In the lab, CdTe (zinc blende, F-43m) shows an electron affinity of 4.28 eV (300 K). Calculations on a (110) slab of zinc-blende cadmium telluride (F-43m) (9.2 Å thick) with PBE yield an electron affinity (EA) of 3.57 eV.
Calculations on a sheet of Sn2Ge2S5Se3 with revPBE (remark: doubtful) yield an electron affinity (EA) of 5.36 eV.
With r2SCAN, we obtain for an atomically thin sheet of H1 Si3 (P-3m1) (1 monolayer) an electron affinity (EA) of 3.67 eV.
In the lab, GaP (cubic, F-43m) shows an electron affinity of 4 eV. With PBEsol+SOC, we obtain for a (10-10) slab of 2H-gallium(III) phosphide (13.3 Å thick) an electron affinity (EA) of 3.96 eV.
Calculations on the (100) surface of orthorhombic ZnGeN2 (Pna21) (13.8 Å film) with PBE yield an electron affinity (EA) of 4.52 eV.
Calculations on a (001) slab of Al4 Ge1 O8 (C2/m) (15.2 Å thick) with r2SCAN yield an electron affinity (EA) of 4.45 eV.
Calculations on the (11-20) surface of LiNbS3 (R-3) (6.1 Å film) with PBEsol yield an electron affinity (EA) of 5.50 eV.
Calculations on the (11-20) surface of CuPt-ordered GaInAs2 (R3m) (8.3 Å film) with optB88-vdW yield an electron affinity (EA) of 4.15 eV.
With r2SCAN, we obtain for a (010) slab of Hg2 Te3 Zn1 (Imm2) (6.9 Å thick) an electron affinity (EA) of 3.91 eV.
With LDA, we obtain for a sheet of Mg3ICl5 (P31m) (1 layer) an electron affinity (EA) of 2.36 eV.
Calculations on the (010) surface of Ge2BiSbTe5 (Cm) (9.1 Å film) with HSEsol (remark: doubtful) yield an electron affinity (EA) of 4.55 eV.
With rev-vdW-DF2, we obtain for an atomically thin sheet of boron phosphide (P63/mmc) (2 ML) an electron affinity (EA) of 4.91 eV.